an isolated pair of neutral H and Sb atoms, lowest electronic state found, positive if the Sb end is positive | scalar-relativistic r2SCAN | dipole moment at a separation of 0.25 Å: -0.23 D | dipole moment at a separation of 0.3 Å: -0.24 D | dipole moment at a separation of 0.35 Å: -0.26 D | dipole moment at a separation of 0.4 Å: -0.29 D | dipole moment at a separation of 0.45 Å: -0.37 D | dipole moment at a separation of 0.5 Å: -0.47 D
a-SiO2 functionalized with OH at 4.1 groups/nm², C atom (in a molecule with no bond to the surface; bonded to 3 C and Hf; one of 2 alike) of intact adsorbed Hf(MeCp)2Me(OMe), θ = 0.69 nm⁻² | r2SCAN ΔSCF on r2SCAN+rVV10 geometries (remark: its lab check passed, but had no case like this; one small patch, and a learned potential made the glass; the surface is metastable, as it has a lower form) | EB(C 1s) (adsorbate-free surface E_vac = 0, calibrated to one experimental line): 290.23 eV
cubic boron nitride, B_i, charge +2, spin 1/2, about C3v symmetry, nucleus: B with 4 N at 1.47 to 1.71 Å and 1 B at 1.72 Å, 1.72 Å from the atom with the most spin, mean of 3 alike | PBEsol on HSE06 geometries (remark: this charge is never the stable one) | isotropic hyperfine parameter a for ¹¹B: -3.47 MHz | axial part b of the boron-11 hyperfine tensor (where A∥ = a + 2b): 3.75 MHz | ¹¹B quadrupolar coupling constant CQ: -2.45 MHz | Voronoi spin population of the atom: 0.024 electrons
third transition state in the aqueous cleavage of the Si-N bond of SiF3-NHSiH3 (a cluster model of silicon nitride) by water (helped by F⁻), 3 further explicit waters, etchant at 1 mol/L, associative path; at this point: 2 H transfers | ωB97M-V/SMD//B3LYP-D4 | Si-N Wiberg bond order (bond to the leaving group): 0.52 | intrinsic atomic orbital (IAO) charge on the Si center: 1.95 e | q_IAO(leaving N): -1.07 e
the gas-phase reaction AlH2I → AlHI + H | a collision-limit estimate on CCSD(T)//PBE0-D3(BJ) (remark: not checked against measurements) | log10 of the upper limit to the high-pressure-limit rate constant (s⁻¹) at 200 °C: -21.3 | log10 of the upper limit to the high-pressure-limit rate constant (s⁻¹) at 300 °C: -14.7 | log10 of the upper limit to the high-pressure-limit rate constant (s⁻¹) at 400 °C: -10.0
initially bare NiAl(110), after adsorbing 17.3 F per nm², 0.92 nm² cell | r2SCAN+rVV10 (remark: a rebuilt layer, which a real surface needn't reach) | mean net atomic charge (Bader) of added F with 2 Al neighbors: -0.92 e | average F–Al bond length of added F bonded to 2 Al: 1.833 angstrom
AlN(0001), with NH2 on three in four of the top Al atoms and NH3 on the rest, after replacing 1.0 NH2 per nm² by F, reaction NH2(surface) + 1/2 F2(g) → F(surface) + 1/2 N2(g) + H2(g), 1.00 nm² cell | r2SCAN+rVV10 (remark: not checked against measurements; the polar slab has an unscreened field) | cumulative average reaction energy up to this coverage, starting from zero: -3.54 eV
gas-phase ligand exchange SiH2Cl2 + Al(N(CH3)2)3 → SiHCl2N(CH3)2 + AlH(N(CH3)2)2 | r2SCAN-D4//ωB97X-D3(BJ) (remark: not checked against measurements; a lower saddle may exist) | H(TS) − ΣH(isolated starting reactants) at 298 K for step 2 of 2 on the singlet path: -17.6 kJ mol⁻¹